| formula | space group | functional | remark | result | measured |
|---|---|---|---|---|---|
| MnCa₂TeO₆ | Fm-3m | PBEsol | not the ground state | min. optical phonon freq. at Γ (imag. as negative) -224.7 cm-1 | - |
| AgNiSrSi₂ | F222 | HSE06 | - | electronic DOS in a window of about ±0.4 eV centered on the Fermi energy 0.394 states/eV per atom; ω_max(Γ) of the simulation cell 333.9 cm-1 | - |
| rutile-type CrO₂ | - | HSE12 | not the ground state | total magnetic moment per atom 0.00 μB/atom | saturation moment per atom = 0.67 μB (rutile, 0 K) |
| Au₃Sr₂Ge | R-3m | HSE06 | - | electronic DOS in a window of about ±0.2 eV centered on the Fermi energy 0.408 states/eV per atom | - |